tetragonal Co3 Ta1 Ti4 [P4/mmm, No. 123] / hybrid DFT (HSE06) / cell volume per atom 13.9 A^3/atom